bare (0001) β-Si3N4, surface N atom (bonded to 2 Si, and to Hf of the adsorbate; 0.2 Å below the adsorbate-free surface's top heavy atom; one of 3 alike) beside intact adsorbed Hf(NMe2)4, coverage 0.67 × 10¹⁴ cm⁻²
functional: r2SCAN on r2SCAN+rVV10 geometries
remark: the surface is metastable, as it has a lower form; partly dissociated, with a bond stretched by over 18%
Bader charge of N (ground state): -2.16 e
Bader charge of N (with the core hole, counting its charge): -1.64 e
range of the initial-state N 1s shifts over the like atoms (highest less lowest): 0.21 eV